Simulation summary

amorphous In-Ga oxide (In:Ga = 1:1), O atom (bonded to 1 In and 3 Ga at 1.85 to 2.42 Å), defect-free, quenched sample 5 by r2SCAN meta-GGA (remark: such values missed their lab check; a learned potential made the glass) => quadrupole coupling C_Q of ¹⁷O 3.49 MHz, field-gradient asymmetry η 0.36
a-In<sub>2</sub>O<sub>3</sub>, O atom (bonded to 3 In; 3.60 Å from the defect) at an O vacancy holding one H (charge +1; as H on metal; the missing O was bonded to 4 In; nearest metals In at 2.2 Å, In at 2.3 Å, In at 2.3 Å, In at 2.6 Å and In at 3.9 Å) by r2SCAN meta-GGA (remark: such values missed their lab check; a learned potential made the glass) => quadrupole coupling C_Q of ¹⁷O 4.97 MHz, field-gradient asymmetry η 0.33
amorphous InGaZnO_x (In/Ga/Zn molar ratio 3/2/1), O atom (bonded to 2 In, 1 Ga and 1 Zn; 3.79 Å from the defect) at an O vacancy with one H 2.0 Å away (charge -1; as H on metal; the missing O was bonded to 3 In and 1 Ga; the metals nearest to the vacant site are Ga at 1.8 Å, In at 1.8 Å, In at 2.2 Å, In at 2.4 Å and Ga at 3.8 Å) by r2SCAN meta-GGA (remark: such values missed their lab check; a learned potential made the glass; it may ionize in a larger cell; metals trap two of the electrons, and in HSE06 such forms are almost never as stable as charge +1) => quadrupole coupling C_Q of ¹⁷O -2.71 MHz, field-gradient asymmetry η 0.76
amorphous InGaZnO_x (In/Ga/Zn molar ratio 10/1/1), O atom (bonded to 3 In and 1 Ga at 1.85 to 2.40 Å), undefected host, quenched structure no. 6 by r2SCAN meta-GGA (remark: such values missed their lab check; a learned potential made the glass) => quadrupole coupling C_Q of ¹⁷O -2.76 MHz, field-gradient asymmetry η 0.29
a-Ga<sub>2</sub>O<sub>3</sub>, O atom (bonded to 3 Ga at 1.80 to 1.96 Å), undefected host, quenched structure no. 5 by r2SCAN meta-GGA (remark: such values missed their lab check; a learned potential made the glass) => quadrupole coupling C_Q of ¹⁷O 5.49 MHz, field-gradient asymmetry η 0.47
amorphous In-Zn oxide (In:Zn = 1:2), O atom (bonded to 2 In and 2 Zn at 2.03 to 2.24 Å), defect-free, quenched sample 5 by r2SCAN meta-GGA (remark: such values missed their lab check; a learned potential made the glass) => quadrupole coupling C_Q of ¹⁷O 4.16 MHz, field-gradient asymmetry η 0.76
amorphous InGaZnO_x (In/Ga/Zn molar ratio 2/1/1), O atom (of a hydroxyl; neighbours Ga at 2.12 Å (which has 5 O), In at 2.15 Å (5 O), In at 2.27 Å (6 O); H at 0.975 Å; 0.97 Å from the defect) at interstitial H (charge -1; as a hydroxyl; nearest metals In at 2.4 Å, Ga at 2.5 Å, In at 2.8 Å, In at 2.8 Å and In at 3.2 Å) by HSE06 on r2SCAN geometries (remark: such values missed their lab check; a learned potential made the glass; it may ionize in a larger cell; metals trap two of the electrons, and in HSE06 such forms are almost never as stable as charge +1; includes a lasting rearrangement of the glass) => quadrupole coupling C_Q of ¹⁷O -5.07 MHz, field-gradient asymmetry η 0.26
amorphous InGaZnO_x (In/Ga/Zn molar ratio 1/4/1), O atom (neighbours Ga at 1.84 Å (which has 4 O), Ga at 1.89 Å (4 O), Ga at 2.15 Å (3 O); 3.27 Å from the defect) at an O vacancy holding one H (charge -1; as H on metal; the missing O was bonded to 1 In and 2 Ga; nearest metals In at 1.7 Å, Ga at 1.9 Å, Ga at 1.9 Å, Ga at 3.2 Å and Ga at 3.6 Å) by HSE06 on r2SCAN geometries (remark: such values missed their lab check; a learned potential made the glass; metals trap two of the electrons, and in HSE06 such forms are almost never as stable as charge +1) => quadrupole coupling C_Q of ¹⁷O 5.21 MHz, field-gradient asymmetry η 0.65